Q: What does HISS give for La on Hf's site in monoclinic HfO2 [P21/c] (net spin 3 μB at charge +2 and 2 μB at charge +1) (remark: the same atoms are lower as another defect; such values missed their lab check)?
A: The effective mode energy in charge state +2, one-dimensional +2/+1 configuration coordinate is 26 meV, the Franck–Condon shift d_FC in charge state +1, from the geometry of charge state +2 is 1.48 eV, the Huang–Rhys factor for lattice relaxation after the charge-state change +2 → +1, evaluated in charge state +1 is 46, the effective mode energy in charge state +1, one-dimensional +2/+1 configuration coordinate is 28 meV and the PL FWHM (0 K, electron capture, initial charge +2) is 0.55 eV.